| compound | symmetry | theory | remark | top zone-centre optical mode [1/cm] |
|---|---|---|---|---|
| Ba2TmInSe5 | Cmc21 | r²SCAN+rVV10 | without LO-TO splitting | 251 |
| Sr2Cu3O4Br2 | I4/mmm | r²SCAN | without LO-TO splitting | 581 |
| Sr3Mn2O8 (strontium manganese oxide) | R-3m | r²SCAN+U | has imaginary modes; without LO-TO splitting | 871 |
| C16H8Cl2N6NiO4 | P-1 | r²SCAN+rVV10 | without LO-TO splitting | 3436 |